Computed values

Q: What does SevenNet-l3i5 (machine-learned potential) give for Sn<sub>2</sub>ZrPbO<sub>6</sub> in P4/mmm?
A: The bulk modulus is 139 GPa.

Task: estimate the PBEsol result for PbAl2TiO6 in I-42m.
Answer: formation enthalpy -2.41 eV per atom

Task: estimate the PBE result for WMo<sub>3</sub>N<sub>4</sub> in P-3m1.
Answer: length of lattice vector a 2.857 Å, lattice parameter c 11.46 Å, ρ 10.82 g cm⁻³, mean NN distance 2.169 Å, minimum first-shell coordination distance d<sub>min</sub> of N 2.148 Å and longest center-to-vertex distance in the N coordination polyhedron 2.213 Å

Task: estimate the PBE result for Ba<sub>2</sub>MnNiO<sub>6</sub> in P4/mmm (uniaxial strain ∥ [110]: +1%, transverse dimensions constant).
Answer: mean NN distance 2.114 Å, minimum first-shell coordination distance d<sub>min</sub> of O 1.905 Å and longest center-to-vertex distance in the O coordination polyhedron 1.974 Å

Q: What does r²SCAN give for Rb2SbNbO6 in Fm-3m?
A: The ρ is 6.120 g cm⁻³, the mean NN distance is 2.179 Å, the length of lattice vector a is 8.055 Å and the mean distance between the antimony site and the 6 closest atoms is 2.017 Å.

Q: What does optB88-vdW give for Zn4TeSe3 in R3m?
A: The softest optical mode frequency at q = 0 (negative if unstable) is 24.67 cm^-1.

Task: estimate the r²SCAN result for TiPt<sub>2</sub>NiSi<sub>4</sub> in Pm (biaxial ε<sub>∥</sub> = +1.6%, (010) plane).
Answer: D(E) averaged from about 0.2 eV below to about 0.2 eV above E<sub>F</sub> 0.548 states/eV per atom

Q: What does vdW-DF-C09 give for Zn2AsI in R3m?
A: The cell volume per atom is 26.1 Å^3/atom.

Q: What does PBE+D3(BJ) give for Ta4Se7S in Cm?
A: The formation enthalpy is -0.85 eV per atom.

Q: What does r²SCAN give for Cu3Au-type Pt<sub>3</sub>In?
A: The D(E) averaged from about 0.2 eV below to about 0.2 eV above E<sub>F</sub> is 0.730 states/eV per atom, the ⟨v<sub>F</sub>⟩ is 4.099 10⁵ m/s, the isotropic shear modulus μ (Hill approximation) is 71.10 GPa, the Young's modulus (Voigt–Reuss–Hill average) is 192.6 GPa, the elastic stiffness c11 is 287.8 GPa and the elastic stiffness c12 is 186.8 GPa.

Q: What does HSE06 give for Al<sub>2</sub>CO in R3m?
A: The calculated E<sub>g</sub> is 0.27 eV.

Q: What does PBEsol give for SiGe<sub>7</sub> in P-43m (biaxial ε<sub>∥</sub> = -0.8%, (111) plane)?
A: The length of lattice vector a is 5.628 Å, the ρ is 4.998 g cm⁻³, the mean NN distance is 2.422 Å, the minimum first-shell coordination distance d<sub>min</sub> of Ge is 2.406 Å, the longest center-to-vertex distance in the Ge coordination polyhedron is 2.455 Å and the strain along the (111) plane normal is 0.326 %.

Q: What does MACE-MPA-0 (machine-learned potential) give for HfNb<sub>3</sub>WC<sub>5</sub> in R3m?
A: The cell volume per atom is 11.4 Å^3/atom.

Q: What does HSE06 give for Sr2BiTaO6 in R-3?
A: The calculated E<sub>g</sub> is 3.45 eV.

Task: estimate the WC result for In3GaO6 in R32 (remark: doubtful: it includes the strain energy of another functional's geometry).
Answer: total energy with respect to the R3-ordered phase 20.56 meV per atom

Task: estimate the r²SCAN result for MgCd<sub>2</sub>Se<sub>3</sub> in Cmc2<sub>1</sub> (with the lattice vectors of MgCd<sub>2</sub>S<sub>3</sub>).
Answer: calculated E<sub>g</sub> 2.15 eV